An O atom (bonded to 1 In, 1 Ga and 1 Zn; to 2 In, 1 Ga and 1 Zn without the defect; 1.56 Å from the defect) at interstitial H (charge +1; as a hydroxyl; nearest metals Zn at 2.4 Å, In at 2.6 Å, In at 2.7 Å, Zn at 2.8 Å and Ga at 2.9 Å) in amorphous In-Ga-Zn oxide (In:Ga:Zn = 2:2:1) was studied in HSE06 on r²SCAN geometries (remark: such values missed their lab check; a learned potential made the glass), where its ¹⁷O quadrupolar coupling constant C_Q equals -4.12 MHz. Within HSE06 on r²SCAN geometries, an O atom (bonded to 2 In and 2 Zn; 3.74 Å from the defect) at an O vacancy (charge 0; the missing O was bonded to 3 In and 1 Zn; nearest metals In at 2.0 Å, In at 2.4 Å, Zn at 2.6 Å, In at 2.8 Å and Zn at 3.4 Å) in amorphous In-Zn-O with In:Zn = 1:1 (remark: such values missed their lab check; a learned potential made the glass) is found to have a ¹⁷O quadrupolar coupling constant C_Q of -1.17 MHz.